ωB97M-V/C-PCM//B3LYP-D4 gives the aqueous cleavage of the Si-C bond of SiF3-CH2NH2 (a cluster model of a low-k film, as made or after a plasma) by OH⁻ (3 further explicit waters, etchant at 1 mol/L, associative path) (remark: this method missed its lab check; the change with temperature is unreliable) a log10(k_Eyring/s⁻¹) per bond at 80 °C with 1 mol/L etchant of -4.2.
r²SCAN ΔSCF on HSE06 geometries predicts that a Si atom (bonded to 3 O at 1.62 to 1.63 Å and 1 Si at 2.60 Å; 1.3 Å from the defect's centre; 3.5 Å into the amorphous SiO2 from the interface) at an O vacancy (charge 0; 3.4 Å into the amorphous SiO2 from the interface) in a stack of monoclinic HfO2(001) on amorphous SiO2 (remark: atoms' shifts narrowly missed their lab check; one small model of the interface; the frozen core made Si's shifts 12% too large in test molecules) has a Si 2p binding energy shift relative to the average inside the defect-free amorphous SiO2 of -0.59 eV.
r2SCAN gives an O atom (bonded to 1 In and 2 Ga; 3.55 Å from the defect) at interstitial H (charge +1; as a hydroxyl; nearest metals Ga at 2.4 Å, Ga at 2.4 Å, Ga at 2.8 Å, Zn at 2.9 Å and Ga at 3.0 Å) in amorphous In-Ga-Zn oxide (In:Ga:Zn = 1:4:1) (remark: such values missed their lab check; a learned potential made the glass) a NQCC C_Q for ¹⁷O of 6.14 MHz and an asymmetry parameter η of the electric field gradient tensor of 0.58.
DD-r²SCAN + one-dimensional multiphonon theory with HSE06 coupling gives a La dopant on a Hf site complexed with a C dopant on an O site in monoclinic hafnium(IV) oxide in P21/c (on the O site with 4 Hf neighbours at a mean 2.20 Å, net spin 1 μB at charge -2 and 0 μB at charge -3, in a metastable form at charge -3) (remark: the pair isn't bound at some charges; such values missed their lab check badly, and real capture can be far faster) a direct multiphonon electron capture cross-section at 300 K, charge state -2 of 2.6e-22 cm².
harmonic transition-state theory on r²SCAN+rVV10//rev-vdW-DF2 gives the surface reaction Ni(CO)4_ads → Ni(CO)3_ads + CO_ads on Ni2Al3(10-11), Al termination (remark: the same calculation in rev-vdW-DF2 missed its lab check on barriers) a base-10 logarithm of the forward reaction rate constant in s⁻¹ at 200 °C of 10.3, a base-10 logarithm of the forward reaction rate constant in s⁻¹ at 300 °C of 10.7, a base-10 logarithm of the forward reaction rate constant in s⁻¹ at 400 °C of 10.9 and a log10 of the reactive sticking probability at 300 °C of 0.0.
r2SCAN predicts that O vacancy close to the Si(001)/SiO2 interface (0.0 Å into the Si from interface 1, total charge 0, reaction: among the atoms of Si-Si + HCl, a step that breaks Si-Si and Cl-H and forms Si-H, Si-H and Si-Cl) (remark: one path at one site in one model; not checked against measurements) has an E_IS − E(site⁰) − E(HCl, gas) of 0.67 eV and an energy change from the isolated neutral site and gaseous HCl to the final state of 1.21 eV.
r2SCAN gives a Zn atom (bonded to 4 O; 3.85 Å from the defect) at an O vacancy (charge 0; the missing O was bonded to 1 In and 3 Zn; nearest metals Zn at 1.6 Å, In at 1.6 Å, Zn at 2.2 Å, Zn at 2.8 Å and In at 3.3 Å) in amorphous indium-zinc oxide (1:2 In:Zn) (remark: not checked against measurements; a learned potential made the glass; it may ionize in a larger cell; with the core hole its sign may differ) a ΔE_B(Zn 1s, initial state) with respect to the pristine-film Zn average of 0.16 eV and a defect-induced initial-state shift in the Zn 1s binding energy of the same atom of 0.16 eV.
PBE0-D3(BJ)/SMD//B3LYP-D4 gives the aqueous cleavage of the Ge-N bond of GeF3-NHGe(OH)3 (a cluster model of the oxidised surface of a nitride of Ge) by HF (3 further explicit waters, etchant at 1 mol/L, associative path) (remark: this method missed its lab check) a Gibbs energy of activation at 25 °C taken as the largest increase from the reactants or any preceding minimum on or off the reaction path of 51.3 kJ mol⁻¹ and a log10(k_Eyring/s⁻¹) per bond at 25 °C with 1 mol/L etchant of 3.8.
RPBE gives the Ru_Si substitution at the CSL Σ5 (310)[001] symmetric tilt boundary in CaF2-structured NiSi2 (one solute atom per 0.92 nm²) (remark: not checked against measurements) a minimum segregation energy over all sites, relative to a substitutional site in bulk NiSi2 (negative if bound) of -0.39 eV.
HSE06 (partly with r²SCAN force constants) + T-matrix and Boltzmann transport predicts that a Zn interstitial in cubic aluminum monophosphide (charge +2, no free-carrier scattering, 1e20 defects/cm³) (remark: the same calculation in r2SCAN missed its lab check on dopants that give free carriers; the defect's scattering is probably a little low) has a κ_lat at 300 K with defect-induced IFC changes alone (defect mass set to zero) of 70.8 W m⁻¹ K⁻¹.
PBEsol predicts that a N dopant on a S site complexed with a Cl dopant on a S site in molybdenite (moly disulfide) in P63/mmc (2H polytype, at the measured lattice, charge 0, C3v symmetry, local vibrational mode: the 2nd highest of 3) has a ν_harm of 561 cm-1.
r2SCAN gives O substituting for N at the Σ5 (210)[001] symmetric tilt grain boundary in rock-salt TiN (substituting on the most open N site, one solute atom per 0.80 nm²) (remark: not checked against measurements) an E_seg relative to a substitutional site in bulk TiN (negative if bound) of -0.02 eV.
optB86b-vdW predicts that a parallel GaSe homobilayer undergoing a sliding-induced stacking transition from AbbA BccB to AbbA CaaC (at +2% biaxial strain, sites lettered from the bottom, anions in capitals) (remark: not checked against measurements) has a lattice constant (fixed at the monolayer value under this strain) of 3.849 Å, a change in the electrostatic potential discontinuity, top-side minus bottom-side vacuum of 42.6 mV, a switchable out-of-plane polarization P_2D (half the absolute change in dipole per area) of 0.188 pC/m, a 2D elastic coefficient C11 for an individual layer of 63.7 N/m and a 2D elastic coefficient C12 for an individual layer of 12.2 N/m.
HSE06 predicts that Cd on Ga's site next to Zn on Ga's site in wurtzite GaN in P63mc (charge 0, spin 1, about C1 symmetry) has a N↑ − N↓ summed over all Cd atoms of 0.07 electrons, a N↑ − N↓ summed over all Ga atoms of -0.05 electrons, a N↑ − N↓ summed over all N atoms of 1.95 electrons and a N↑ − N↓ summed over all Zn atoms of 0.03 electrons.
HSE06 gives a Mg interstitial in alpha-trisilicon tetranitride in P31c (remark: the guest may have taken a host atom's site; this charge state isn't settled) a r_min(Mg–N), charge state q = -2 of 1.94 Å, a r_min(Mg–N), charge state q = -3 of 1.94 Å and a r_min(Mg–N), charge state q = -4 of 1.97 Å.
r2SCAN predicts that an O atom (bonded to 2 In and 1 Zn; to 3 In and 1 Zn without the defect; 1.68 Å from the defect) at interstitial H (charge -1; as a hydroxyl; nearest metals Zn at 2.4 Å, In at 2.6 Å, In at 2.9 Å, In at 3.0 Å and In at 3.0 Å) in amorphous indium-zinc oxide (5:1 In:Zn) (remark: not checked against measurements; a learned potential made the glass; the structure isn't a minimum in HSE06; it may ionize in a larger cell; metals trap two of the electrons, and in HSE06 such forms are almost never as stable as charge +1; includes a lasting rearrangement of the glass; without the cell's charged background, about 0.2 eV higher per unit of positive charge; with the core hole its sign may differ) has a ΔE_B(O 1s, initial state) with respect to the pristine-film O average of -0.64 eV and a defect-induced initial-state shift in the O 1s binding energy of the same atom of -0.65 eV.
r²SCAN+rVV10 predicts that adsorbed TDMAHf on an adsorbate-free IrO2(110) surface (coverage 0.83 per nm², reacted: split into HfC8H23N4 (on Ir and O) and H (on Ir), 1 C-H bond opened) (remark: the thin slab distorts) has a change in nonlocal dispersion energy on adsorption of -1.44 eV.
RPBE//rev-vdW-DF2 predicts that Pt(CH2CHCH2)2 adsorbed on Si-terminated PtSi(011) (axes b < a < c) precovered with 3.8 CH2CHCH2 per nm² (1.58 nm² cell) (remark: the same calculation in rev-vdW-DF2 missed its lab check on clean surfaces; the layer rearranges into a higher form than its reference, and a lower one may exist) has an adsorption energy, with more negative values meaning stronger binding of -0.55 eV and a coverage-induced change in adsorption energy from the clean surface (positive if weaker) of 1.86 eV.
B2GP-PLYP-D3(BJ)//ωB97X-D3(BJ) gives the gas-phase dissociative ionization e⁻ + La(NH2)(OiPr)2 → La(OiPr)2 + NH2⁺ + 2 e⁻ (remark: not checked against measurements) a 0 K thermochemical limit for the reaction of 14.86 eV.
TASK on r²SCAN+rVV10 geometries predicts that a ferroelectric o-phase (Pca21) HfO2 (001) layer between two grounded C-terminated TiC (111) contacts (8 cation planes thick, rock-salt TiC strained to fit the film, single domain, polarization counted from cubic fluorite) (remark: the same calculation in HSE06 missed its lab check; an electrode reconstructed; an interface reacted) has an electron barrier height for polarization directed away from the interface of 2.29 eV, an electron barrier Φ_e at the interface with positive bound polarization charge of 3.57 eV, a hole injection barrier at the electrode from which the polarization points away of 3.66 eV and an E_F − E_V at the interface that the polarisation points towards of 2.38 eV.
DD-PBE0 on HSE06 geometries predicts that an Os dopant on a Zr site in monoclinic zirconium(IV) oxide (charge +1, spin 3/2, about C1 symmetry, nucleus: O with 1 Os at 1.94 Å and 2 Zr at 2.23 to 2.25 Å, 1.94 Å from the atom with the most spin) has an isotropic hyperfine parameter a for ¹⁷O of -3.44 MHz, an electron–nuclear dipolar coupling constant T for ¹⁷O (A∥ = A_iso + 2T) of 5.32 MHz, a ¹⁷O quadrupole coupling constant of -4.88 MHz and a Voronoi spin population of the atom of 0.187 electrons.
r²SCAN+rVV10 gives the Zn_n cluster (n = 6) adsorbed on a 1T-phase PtSe2 monolayer (lowest form found, unreacted with the surface) (remark: this method missed its lab check; a larger cell may hold a lower, longer shape; the flat form isn't level) a cluster binding energy per atom vs. separated adatoms on the surface (positive = bound) of 0.41 eV, a binding energy of one atom to the rest of the adsorbed cluster, relative to an isolated adatom (positive if bound) of 0.63 eV, an excess energy per atom relative to the bulk metal of 0.94 eV, an E_b = (E_slab + n E_atom − E_cluster/slab)/n of 0.74 eV, a binding energy relative to separate adsorbed clusters of 4 and 2 atoms (positive if bound) of 0.97 eV and a binding energy relative to separate adsorbed clusters of 3 and 3 atoms (positive if bound) of 1.05 eV.
r2SCAN predicts that a Ga atom (bonded to 4 O; 2.53 Å from the defect) at interstitial H (charge +1; as a hydroxyl; nearest metals Ga at 2.4 Å, Ga at 2.5 Å, Ga at 2.7 Å, Ga at 2.7 Å and In at 3.5 Å) in amorphous In-Ga oxide (In:Ga = 1:5) (remark: not checked against measurements; a learned potential made the glass; includes a lasting rearrangement of the glass; without the cell's charged background, about 0.2 eV higher per unit of positive charge; with the core hole its sign may differ) has a ΔE_B(Ga 1s, initial state) with respect to the pristine-film Ga average of -0.16 eV and a defect-induced initial-state shift in the Ga 1s binding energy of the same atom of -0.13 eV.
HSE06 (partly with r²SCAN force constants) + T-matrix and Boltzmann transport gives a Cl dopant on a C site in 4H-carborundum (4H polytype, hexagonal (h) C site, charge -1, no free-carrier scattering, 1e20 defects/cm³) (remark: the same calculation in r2SCAN missed its lab check on dopants that give free carriers; the defect's scattering is probably a little low; from a small supercell, whose images affect the defect strongly) an in-plane (⊥ c) lattice thermal conductivity at 300 K of 238 W m⁻¹ K⁻¹ and a phonon thermal conductivity parallel to the c-axis at T = 300 K of 204 W m⁻¹ K⁻¹.